Simulation summary

| crystal | symmetry | system | method | remark | result |
|---|---|---|---|---|---|
| layered hexagonal AlN co-doped with 8.33 cat% Zn and 8.33 cat% Hf, held flat | - | σ = 0, single SQS configuration, Al40Zn4Hf4N48 | DFT-LDA | not checked against measurements | ΔE relative to wurtzite 151.5 meV per formula unit |
| calcium fluoride (CaF2) | Fm-3m | fluorine interstitial, charge -1, atom: Ca with 9 F at 2.34 to 2.59 Å, 2.6 Å from the defect | HSE06 ΔSCF on r2SCAN geometries | such values missed their lab check, which had only other elements | Ca 2p core-level shift relative to the perfect crystal -0.43 eV |
| amorphous Ga-Zn mixed oxide with a molar Ga-to-Zn ratio of 5:1 | - | Ga atom (bonded to 4 O; 2.97 Å from the defect) at an O vacancy (charge +2; the missing O was bonded to 2 Ga and 1 Zn; nearest metals Ga at 2.0 Å, Zn at 2.4 Å, Ga at 2.9 Å, Ga at 3.0 Å and Ga at 3.1 Å) | r2SCAN meta-GGA | not checked against measurements; a learned potential made the glass; includes a lasting rearrangement of the glass; without the cell's charged background, about 0.2 eV higher per unit of positive charge; with the core hole its sign may differ | ΔEB(Ga 1s, initial state) with respect to the pristine-film Ga average 0.42 eV; defect-induced initial-state shift in the Ga 1s binding energy of the same atom 0.12 eV |
| amorphous InGaZnO4 with a low mass density of 5.24 g cm⁻³ | - | Zn atom (neighbours O at 1.97, 1.98, 2.04 and 2.11 Å; H at 1.69 Å; nearest metal Zn at 2.93 Å; 1.69 Å from the defect) at interstitial H (charge 0; as H on metal; nearest metals Zn at 1.7 Å, In at 2.2 Å, Zn at 2.5 Å, Ga at 2.8 Å and In at 3.1 Å) | HSE06 on r2SCAN geometries | a learned potential made the glass; the structure isn't a minimum in HSE06; the isotropic part lacks core polarization; this form is never the stable one in HSE06 | isotropic value of the ⁶⁷Zn hyperfine A tensor -59.0 MHz; ⁶⁷Zn hyperfine tensor eigenvalue closest to zero -38.5 MHz; principal ⁶⁷Zn hyperfine coupling constant of intermediate magnitude -62.1 MHz; largest-magnitude ⁶⁷Zn A-tensor principal component -76.4 MHz |
| amorphous oxide with a metal composition of In:Ga:Zn = 5:1:3 | - | Zn atom (bonded to 4 O; 3.23 Å from the defect) at an O vacancy holding one H (charge +1; as H on metal; the missing O was bonded to 1 Ga and 2 Zn; nearest metals Ga at 1.8 Å, Zn at 2.0 Å, Zn at 2.3 Å, Zn at 2.9 Å and Zn at 3.2 Å) | r2SCAN meta-GGA | such values missed their lab check; a learned potential made the glass | ⁶⁷Zn quadrupole coupling C_Q (eQV_zz/h) 12.1 MHz; asymmetry ηQ of the quadrupole coupling tensor 0.20 |
| bare W(110) | - | reaction [S]* + Hf(MeCp)2Me(OMe) → Me* + [S]Hf(MeCp)2(OMe)* (Hf(MeCp)2Me(OMe) = methoxo(methyl)bis(methylcyclopentadienyl)hafnium) at a full inhibitor layer of butanethiol (bound by BuSH → C4H9* + S* + ½ H2; 2.7 per nm²), 1.48 nm² cell | rev-vdW-DF2//r2SCAN+rVV10 | not checked against measurements | energy of the adsorbed products relative to the separated reactants 0.58 eV; reaction energy from the separated reactants to the separated products 3.62 eV |
| CH3C(CH)CHC(CH2)CH3* + O* -> CH3C(CH)CHC(CH)CH3* + OH* on Ru (10-15) | - | - | harmonic transition-state theory on r2SCAN+rVV10//rev-vdW-DF2 | the same calculation in rev-vdW-DF2 missed its lab check on barriers | log10 of the forward reaction rate per site in s⁻¹ at unit coverages and 200 °C -3.3; log10 of the forward reaction rate per site in s⁻¹ at unit coverages and 300 °C -0.5; log10 of the forward reaction rate per site in s⁻¹ at unit coverages and 400 °C 1.5; lg(k_rev/s⁻¹) at 300 °C, site-normalised, unit coverages 0.3 |
| amorphous oxide with a metal composition of In:Ga:Zn = 2:1:1 | - | In atom (bonded to 6 O at 2.09 to 2.35 Å), defect-free quenched configuration #5 | r2SCAN with semicore states | such values missed their lab check, which had only other elements; a learned potential made the glass; the sign means little, as η is near 1 | ¹¹⁵In nuclear quadrupole coupling constant (C_Q) 184 MHz |
| c-indium oxide | - | selenium-on-oxygen substitution, charge state 0 | r2SCAN meta-GGA | - | Bader partial charge q on one indium atom lying 2.4 Å from the defect center 1.79 e; average Bader charge of 2 In atoms 2.5 Å from the defect center 1.82 e; Bader partial charge q on one indium atom lying 2.6 Å from the defect center 1.81 e; Bader partial charge q on one oxygen atom lying 2.8 Å from the defect center -1.28 e; Bader partial charge q on one oxygen atom lying 2.9 Å from the defect center -1.29 e; average Bader charge of 3 O atoms 3.1 Å from the defect center -1.29 e |
| Al(N(CH3)2)2(CH3O) adsorbed on Al-terminated Al3Ta(110) | - | - | detailed balance with unit sticking on rev-vdW-DF2 | this method missed its lab check on binding energies | log10 of the rate constant for desorption in s⁻¹ at 200 °C -14.2; log10 of the rate constant for desorption in s⁻¹ at 300 °C -8.0; log10 of the rate constant for desorption in s⁻¹ at 400 °C -3.7 |
| hydroxylated α-cristobalite SiO2(101) (single silanols, 4.9 OH/nm²) | - | O atom (in a molecule with no bond to the surface; bonded to C; one of 2 alike) of intact adsorbed CoCp(CO)2, adsorption density 0.61 nm⁻² | r2SCAN on r2SCAN+rVV10 geometries | - | net Bader charge of the oxygen atom in the ground state -1.16 e; atoms-in-molecules (AIM) charge on O with the core vacancy present and its charge counted -0.68 e; Bader electrons gained by the adsorbate upon core-hole creation (overestimates the charge transfer) 0.06; max–min spread in initial-state O 1s chemical shifts among like atoms 0.08 eV |
| electron-attachment-induced cleavage of vapor-phase TiI2 into neutral TiI and the atomic iodine anion | - | - | CCSD(T)//ωB97X-D3(BJ) | not checked against measurements | minimum energy thermochemically required for the reaction at 0 K 0.77 eV |
| layered hexagonal (held flat) Zn0.67Mg0.33O with Ge on 2.08% of the cation sites and compensating vacancies on 2.08% of the cation sites | - | stress-free, one quasi-random Zn30Mg16GeO48 cell | r2SCAN+rVV10 | - | Q_Bader(Zn), mean 1.30 e; Q_Bader(Mg), mean 1.74 e; Q_Bader(Ge), mean 2.46 e; Q_Bader(O), mean -1.45 e |
| Si(111), with one H on each top Si atom | - | etch step (*Si)GeH(OH)2 → *Si(OH) + GeH(OH)(g) (GeH(OH) leaving), 1.15 nm² cell | transition-state theory on r2SCAN+rVV10 | this method missed its lab check on barriers | log10(k/s⁻¹) for barrier crossing at 25 °C -6.6; log10(k/s⁻¹) for barrier crossing at 250 °C 1.6; log10(k/s⁻¹) for barrier crossing at 600 °C 6.0 |
| the reaction TiBr* + H* → Ti* + HBr* on Al-terminated Al3Ti(110) | - | - | harmonic transition-state theory on RPBE//rev-vdW-DF2 | the saddle is mainly another motion than the bond's breaking | lg(k_rev/s⁻¹) at 300 °C, site-normalised, unit coverages 12.2 |
| one adsorbed W atom on the bare (110) surface of RuAl | - | - | RPBE | the same calculation in r2SCAN+rVV10 missed its lab check on metal adatoms | Ead, free-atom reference (negative for exothermic adsorption) -5.703 eV |